First-principles data

We ran r2SCAN on Ni3In2Te2 [R-3m] (remark: metallic, and in good metals electrons carry most of the heat) and found that its Pugh's ratio B/G is 2.18, its speed of sound (longitudinal) is 3.67 km/s, its shear wave velocity is 1.96 km/s, its Debye sound velocity vD is 2.19 km/s, its Debye characteristic temperature is 243 K and its κ_min is 0.59 W/(m K).

We ran r2SCAN on La2AuIn [Fm-3m] (remark: metallic, and in good metals electrons carry most of the heat) and found that its Pugh's ratio B/G is 4.12, its speed of sound (longitudinal) is 3.01 km/s, its shear wave velocity is 1.29 km/s, its Debye sound velocity vD is 1.46 km/s, its Debye characteristic temperature is 141 K and its κ_min is 0.33 W/(m K).

When tetragonal Ir5CuGa4 [P4/mmm, No. 123] is calculated with r2SCAN (remark: metallic, and in good metals electrons carry most of the heat), the Pugh's ratio B/G is 2.68, the speed of sound (longitudinal) is 4.83 km/s, the shear wave velocity is 2.41 km/s, the Debye sound velocity vD is 2.70 km/s, the Debye characteristic temperature is 337 K and the κ_min is 0.94 W/(m K).

When orthorhombic VW6Cr [Cmmm, No. 65] is calculated with r2SCAN (remark: metallic, and in good metals electrons carry most of the heat), the Pugh's ratio B/G is 2.08, the speed of sound (longitudinal) is 5.42 km/s, the shear wave velocity is 2.94 km/s, the Debye sound velocity vD is 3.28 km/s, the Debye characteristic temperature is 395 K and the κ_min is 1.0 W/(m K).

We ran r2SCAN on tetragonal Pt9ZnSn2 [P4/mmm, No. 123] (remark: metallic, and in good metals electrons carry most of the heat) and found that its Pugh's ratio B/G is 3.05, its speed of sound (longitudinal) is 4.24 km/s, its shear wave velocity is 2.03 km/s, its Debye sound velocity vD is 2.28 km/s, its Debye characteristic temperature is 270 K and its κ_min is 0.73 W/(m K).

We ran r2SCAN on triclinic In4Sn3O12 [P1, No. 1] and found that its Pugh's ratio B/G is 2.71, its speed of sound (longitudinal) is 6.11 km/s, its shear wave velocity is 3.04 km/s, its Debye sound velocity vD is 3.41 km/s, its Debye characteristic temperature is 442 K and its κ_min is 1.3 W/(m K).

We ran r2SCAN on cubic CuNiCo4S8 [F-43m, No. 216] (remark: metallic, and in good metals electrons carry most of the heat) and found that its Pugh's ratio B/G is 2.26, its speed of sound (longitudinal) is 5.93 km/s, its shear wave velocity is 3.13 km/s, its Debye sound velocity vD is 3.50 km/s, its Debye characteristic temperature is 424 K and its κ_min is 1.1 W/(m K).

We ran r2SCAN on monoclinic CaNF [C2/m, No. 12] and found that its Pugh's ratio B/G is 2.31, its speed of sound (longitudinal) is 6.46 km/s, its shear wave velocity is 3.39 km/s, its Debye sound velocity vD is 3.79 km/s, its Debye characteristic temperature is 473 K and its κ_min is 1.3 W/(m K).

When monoclinic La2YScBi4 [P2/m, No. 10] is calculated with r2SCAN+rVV10 (remark: metallic, and in good metals electrons carry most of the heat), the Pugh's ratio B/G is 1.77, the speed of sound (longitudinal) is 3.56 km/s, the shear wave velocity is 2.02 km/s, the Debye sound velocity vD is 2.24 km/s, the Debye characteristic temperature is 209 K and the κ_min is 0.41 W/(m K).

We ran r2SCAN on CrAsSe [P213] and found that its Pugh's ratio B/G is 1.47, its speed of sound (longitudinal) is 5.35 km/s, its shear wave velocity is 3.20 km/s, its Debye sound velocity vD is 3.54 km/s, its Debye characteristic temperature is 394 K and its κ_min is 0.91 W/(m K).

When orthorhombic Mg3Au2Al [Immm, No. 71] is calculated with r2SCAN (remark: metallic, and in good metals electrons carry most of the heat), the Pugh's ratio B/G is 2.54, the speed of sound (longitudinal) is 3.98 km/s, the shear wave velocity is 2.02 km/s, the Debye sound velocity vD is 2.27 km/s, the Debye characteristic temperature is 252 K and the κ_min is 0.62 W/(m K).

When orthorhombic BaTeSe3 [Pnma, No. 62] is calculated with r2SCAN+rVV10, the Pugh's ratio B/G is 1.93, the speed of sound (longitudinal) is 3.03 km/s, the shear wave velocity is 1.68 km/s, the Debye sound velocity vD is 1.87 km/s, the Debye characteristic temperature is 177 K and the κ_min is 0.36 W/(m K).

When monoclinic Ca2VO3(AsO4) [Cm, No. 8] is calculated with r2SCAN, the Pugh's ratio B/G is 2.40, the speed of sound (longitudinal) is 6.28 km/s, the shear wave velocity is 3.25 km/s, the Debye sound velocity vD is 3.64 km/s, the Debye characteristic temperature is 444 K and the κ_min is 1.2 W/(m K).

We ran r2SCAN on FeCo2Pd6 [C2/m] (remark: metallic, and in good metals electrons carry most of the heat) and found that its Pugh's ratio B/G is 2.90, its speed of sound (longitudinal) is 4.89 km/s, its shear wave velocity is 2.38 km/s, its Debye sound velocity vD is 2.67 km/s, its Debye characteristic temperature is 330 K and its κ_min is 0.93 W/(m K).

We ran r2SCAN+rVV10 on Rb2AgAsS4 [P-1] and found that its Pugh's ratio B/G is 2.28, its speed of sound (longitudinal) is 3.04 km/s, its shear wave velocity is 1.60 km/s, its Debye sound velocity vD is 1.79 km/s, its Debye characteristic temperature is 176 K and its κ_min is 0.38 W/(m K).

We ran r2SCAN on double perovskite strontium aluminum tantalate [Fm-3m, No. 225] and found that its Pugh's ratio B/G is 1.58, its speed of sound (longitudinal) is 7.18 km/s, its shear wave velocity is 4.21 km/s, its Debye sound velocity vD is 4.66 km/s, its Debye characteristic temperature is 610 K and its κ_min is 1.7 W/(m K).

When hexagonal Ti5Sb3P [P63/mcm, No. 193] is calculated with r2SCAN (remark: metallic, and in good metals electrons carry most of the heat), the Pugh's ratio B/G is 1.89, the speed of sound (longitudinal) is 5.59 km/s, the shear wave velocity is 3.12 km/s, the Debye sound velocity vD is 3.47 km/s, the Debye characteristic temperature is 397 K and the κ_min is 0.97 W/(m K).

When orthorhombic LaC6N9 (lanthanum dicyanamide) [Cmcm, No. 63] is calculated with r2SCAN, the Pugh's ratio B/G is 2.16, the speed of sound (longitudinal) is 4.53 km/s, the shear wave velocity is 2.42 km/s, the Debye sound velocity vD is 2.70 km/s, the Debye characteristic temperature is 326 K and the κ_min is 0.85 W/(m K).

We ran r2SCAN+rVV10 on monoclinic ScBr2Cl [C2/m, No. 12] and found that its Pugh's ratio B/G is 1.79, its speed of sound (longitudinal) is 2.78 km/s, its shear wave velocity is 1.58 km/s, its Debye sound velocity vD is 1.75 km/s, its Debye characteristic temperature is 170 K and its κ_min is 0.35 W/(m K).

When Rb2Cu2ThTe4 [C2/m] is calculated with r2SCAN+rVV10, the Pugh's ratio B/G is 1.95, the speed of sound (longitudinal) is 2.98 km/s, the shear wave velocity is 1.64 km/s, the Debye sound velocity vD is 1.83 km/s, the Debye characteristic temperature is 172 K and the κ_min is 0.35 W/(m K).

When monoclinic Ca3Co2Si4O14 [Cm, No. 8] is calculated with r2SCAN+U, the Pugh's ratio B/G is 2.73, the speed of sound (longitudinal) is 6.14 km/s, the shear wave velocity is 3.05 km/s, the Debye sound velocity vD is 3.42 km/s, the Debye characteristic temperature is 429 K and the κ_min is 1.2 W/(m K).

We ran r2SCAN on tetragonal Rh4PdZn5 [P4/mmm, No. 123] (remark: metallic, and in good metals electrons carry most of the heat) and found that its Pugh's ratio B/G is 2.34, its speed of sound (longitudinal) is 5.31 km/s, its shear wave velocity is 2.77 km/s, its Debye sound velocity vD is 3.10 km/s, its Debye characteristic temperature is 389 K and its κ_min is 1.1 W/(m K).

When calcium sulfite hemihydrate (Ca2(SO3)2·H2O) is calculated with r2SCAN, the Pugh's ratio B/G is 2.28, the speed of sound (longitudinal) is 5.97 km/s, the shear wave velocity is 3.14 km/s, the Debye sound velocity vD is 3.52 km/s, the Debye characteristic temperature is 445 K and the κ_min is 1.2 W/(m K).

We ran r2SCAN+rVV10 on trigonal RbPSe3 [P3121, No. 152] and found that its Pugh's ratio B/G is 2.27, its speed of sound (longitudinal) is 2.66 km/s, its shear wave velocity is 1.40 km/s, its Debye sound velocity vD is 1.56 km/s, its Debye characteristic temperature is 150 K and its κ_min is 0.32 W/(m K).

When TiNb2Bi [Cmcm] is calculated with r2SCAN (remark: metallic, and in good metals electrons carry most of the heat), the Pugh's ratio B/G is 2.77, the speed of sound (longitudinal) is 4.24 km/s, the shear wave velocity is 2.09 km/s, the Debye sound velocity vD is 2.35 km/s, the Debye characteristic temperature is 257 K and the κ_min is 0.63 W/(m K).

We ran r2SCAN on orthorhombic MgIr6Ga5 [Cmmm, No. 65] (remark: metallic, and in good metals electrons carry most of the heat) and found that its Pugh's ratio B/G is 2.27, its speed of sound (longitudinal) is 4.94 km/s, its shear wave velocity is 2.60 km/s, its Debye sound velocity vD is 2.91 km/s, its Debye characteristic temperature is 361 K and its κ_min is 0.98 W/(m K).

We ran r2SCAN on tetragonal Ti8NiRh3 [P4/mmm, No. 123] (remark: metallic, and in good metals electrons carry most of the heat) and found that its Pugh's ratio B/G is 2.01, its speed of sound (longitudinal) is 6.36 km/s, its shear wave velocity is 3.48 km/s, its Debye sound velocity vD is 3.88 km/s, its Debye characteristic temperature is 468 K and its κ_min is 1.2 W/(m K).

When tetragonal CuAuSb [P4/nmm, No. 129] is calculated with r2SCAN (remark: metallic, and in good metals electrons carry most of the heat), the Pugh's ratio B/G is 4.37, the speed of sound (longitudinal) is 3.44 km/s, the shear wave velocity is 1.44 km/s, the Debye sound velocity vD is 1.63 km/s, the Debye characteristic temperature is 183 K and the κ_min is 0.50 W/(m K).

We ran r2SCAN+rVV10 on Ba2ZnInN [P21/m] (remark: metallic, and in good metals electrons carry most of the heat) and found that its Pugh's ratio B/G is 2.99, its speed of sound (longitudinal) is 3.05 km/s, its shear wave velocity is 1.47 km/s, its Debye sound velocity vD is 1.65 km/s, its Debye characteristic temperature is 160 K and its κ_min is 0.35 W/(m K).

We ran r2SCAN on orthorhombic LaYRhGa [Amm2, No. 38] (remark: metallic, and in good metals electrons carry most of the heat) and found that its Pugh's ratio B/G is 2.86, its speed of sound (longitudinal) is 3.94 km/s, its shear wave velocity is 1.93 km/s, its Debye sound velocity vD is 2.17 km/s, its Debye characteristic temperature is 223 K and its κ_min is 0.52 W/(m K).

When trigonal Sr3MnSb2O9 [P-3m1, No. 164] is calculated with r2SCAN+U, the Pugh's ratio B/G is 1.95, the speed of sound (longitudinal) is 6.45 km/s, the shear wave velocity is 3.56 km/s, the Debye sound velocity vD is 3.96 km/s, the Debye characteristic temperature is 500 K and the κ_min is 1.4 W/(m K).

When rhombohedral TbOF is calculated with r2SCAN, the Pugh's ratio B/G is 2.11, the speed of sound (longitudinal) is 5.52 km/s, the shear wave velocity is 2.97 km/s, the Debye sound velocity vD is 3.32 km/s, the Debye characteristic temperature is 418 K and the κ_min is 1.1 W/(m K).